Simulation summary

Task: estimate the phonons alone in PBEsol, at 300 K result for Y3MgRu2 (space group P4/mmm).
Answer: electron mean free path at 300 K 9.3 nm

Task: estimate the phonons alone in PBEsol, at 300 K result for AcPd3 (space group Pm-3m, No. 221).
Answer: electron mean free path at 300 K 31.0 nm

Q: What does phonons alone in PBEsol, at 300 K give for Y2BeZn2Si (space group P3m1, No. 156)?
A: The electron mean free path at 300 K is 6.7 nm.

Task: estimate the phonons alone in r2SCAN, at 300 K result for perovskite Sc3AlN.
Answer: electron mean free path at 300 K 8.8 nm

Q: What does phonons alone in PBEsol, at 300 K give for Hf2BBi (space group R-3m)?
A: The electron mean free path at 300 K is 4.8 nm.

Task: estimate the phonons alone in PBEsol, at 300 K result for silver subfluoride (Ag2F).
Answer: electron mean free path at 300 K 16.9 nm

Q: What does phonons alone in PBEsol, at 300 K give for Re3Ni (space group P6_3/mmc, No. 194)?
A: The electron mean free path at 300 K is 14.5 nm.

Q: What does phonons alone in PBEsol, at 300 K give for YSiH (space group Cmcm, No. 63)?
A: The electron mean free path at 300 K is 19.3 nm.

Q: What does phonons alone in r2SCAN, at 300 K give for LuAlC (space group Cmcm, No. 63)?
A: The electron mean free path at 300 K is 23.3 nm.

Task: estimate the phonons alone in PBEsol, at 300 K result for PdTl (space group P6/mmm, No. 191).
Answer: electron mean free path at 300 K 11.5 nm

Task: estimate the phonons alone in PBEsol, at 300 K result for LiNi2Al4 (space group P4/mmm).
Answer: electron mean free path at 300 K 15.5 nm

Task: estimate the phonons alone in PBEsol, at 300 K result for RhIn2 (space group Fm-3m, No. 225).
Answer: electron mean free path at 300 K 12.5 nm

Task: estimate the phonons alone in PBEsol, at 300 K result for SrIrAs (space group P2_13, No. 198).
Answer: electron mean free path at 300 K 9.0 nm

Q: What does phonons alone in PBEsol, at 300 K give for CaLa3Si4 (space group Amm2, No. 38)?
A: The electron mean free path at 300 K is 3.5 nm.

Q: What does phonons alone in PBEsol, at 300 K give for BaSn3 (space group P63/mmc)?
A: The electron mean free path at 300 K is 6.2 nm.

Task: estimate the phonons alone in PBEsol, at 300 K result for CaSn3 (space group Pm-3m).
Answer: electron mean free path at 300 K 12.8 nm

Q: What does phonons alone in PBEsol, at 300 K give for Zr6RuTe2 (space group P-62m, No. 189)?
A: The electron mean free path at 300 K is 3.3 nm.

Task: estimate the phonons alone in PBEsol, at 300 K result for LiPt2Be (space group Fm-3m).
Answer: electron mean free path at 300 K 40.3 nm

Task: estimate the phonons alone in PBEsol, at 300 K result for WC-type molybdenum mononitride (space group P-6m2, No. 187).
Answer: electron mean free path at 300 K 3.2 nm

Q: What does phonons alone in PBEsol, at 300 K give for B2 MgAg (space group Pm-3m, No. 221)?
A: The electron mean free path at 300 K is 25.8 nm.

Q: What does phonons alone in PBEsol, at 300 K give for lanthanum nickel dicarbide (space group Cc, No. 9)?
A: The electron mean free path at 300 K is 3.3 nm.

Task: estimate the phonons alone in PBEsol, at 300 K result for Pd4Ag2P (space group P4/mmm, No. 123).
Answer: electron mean free path at 300 K 14.1 nm

Task: estimate the phonons alone in PBEsol, at 300 K result for scandium(II) oxide (space group Fm-3m, No. 225).
Answer: electron mean free path at 300 K 2.9 nm

Task: estimate the phonons alone in PBEsol, at 300 K result for ZrVSi (space group P4/nmm, No. 129).
Answer: electron mean free path at 300 K 8.3 nm